{"compound": "pristine Pt(111)", "system": "tricarbonyl(trimethylenemethane)ruthenium adsorbed on a full inhibitor layer of ethanol (bound by EtOH → C2H5O* + ½ H2; 4.2 per nm²), less one molecule per cell,, 1.67 nm² supercell", "method": "r2SCAN+rVV10", "closest C···Pt contact, C of the molecule to Pt of the surface [Å]": 3.16, "z(Ru, precursor) − z(top heavy atom, undisturbed layer) [Å]": 2.3, "sum of the Bader net atomic charges over the adsorbed molecule [e]": 0.01}